Calculated properties

[harmonic transition-state theory on r2SCAN+rVV10//rev-vdW-DF2] the reaction NH2N* → NH2* + N* on Ir(211) (remark: the same calculation in rev-vdW-DF2 missed its lab check on barriers): base-10 logarithm of the forward reaction rate constant in s⁻¹ at 200 °C = 6.1, base-10 logarithm of the forward reaction rate constant in s⁻¹ at 300 °C = 7.2, base-10 logarithm of the forward reaction rate constant in s⁻¹ at 400 °C = 7.9, log10 of the reverse rate constant in s⁻¹ at 300 °C, per site at unit coverages = -7.8
[harmonic transition-state theory on RPBE//rev-vdW-DF2] conversion of AlI* + H* to Al* + HI* over the molybdenum (111) surface (remark: only an estimate, as no saddle converged): 200 °C forward rate constant per site at unit coverages, log10(k/s⁻¹) = -11.0, 300 °C forward rate constant per site at unit coverages, log10(k/s⁻¹) = -6.7, 400 °C forward rate constant per site at unit coverages, log10(k/s⁻¹) = -3.7, log10 of the reverse rate constant in s⁻¹ at 300 °C, per site at unit coverages = 9.6
[harmonic transition-state theory on RPBE//rev-vdW-DF2] reaction Ru(cyclo[CCHCHCHCHCH])(chd)* → Ru(chd)* + cyclo[CCHCHCHCHCH]* on Ru(0001) precovered with 7.5 CO per nm², 1.59 nm² cell, chd: 1,3-cyclohexadiene: base-10 logarithm of the forward reaction rate constant in s⁻¹ at 200 °C = 3.0, base-10 logarithm of the forward reaction rate constant in s⁻¹ at 300 °C = 4.7, base-10 logarithm of the forward reaction rate constant in s⁻¹ at 400 °C = 5.9, log10 of the reverse rate constant in s⁻¹ at 300 °C, per site at unit coverages = 6.0
[harmonic transition-state theory on optB88-vdW//rev-vdW-DF2] the reaction chain-C6* → CCCC* + C2* on Rh(111), chain-C6: a chain of bare carbon atoms (remark: the same calculation in rev-vdW-DF2 missed its lab check on barriers): base-10 logarithm of the forward reaction rate constant in s⁻¹ at 200 °C = -5.5, base-10 logarithm of the forward reaction rate constant in s⁻¹ at 300 °C = -2.4, base-10 logarithm of the forward reaction rate constant in s⁻¹ at 400 °C = -0.2, log10 of the reverse rate constant in s⁻¹ at 300 °C, per site at unit coverages = 1.7
[harmonic transition-state theory on RPBE//rev-vdW-DF2] reaction Cu(acac)2* → Cu(CH3C(O)CHC(CH2)O)(acac)* + H* on Al-terminated θ-CuAl2(001) precovered with 1.6 acac per nm², 1.83 nm² cell, acac: acetylacetonate (remark: the surface itself rearranges; the layer rearranges into a higher form than its reference, and a lower one may exist; it may split as it lands; may be too fast, as any rise to the separated fragments isn't counted): base-10 logarithm of the forward reaction rate constant in s⁻¹ at 200 °C = -0.9, base-10 logarithm of the forward reaction rate constant in s⁻¹ at 300 °C = 1.4, base-10 logarithm of the forward reaction rate constant in s⁻¹ at 400 °C = 3.0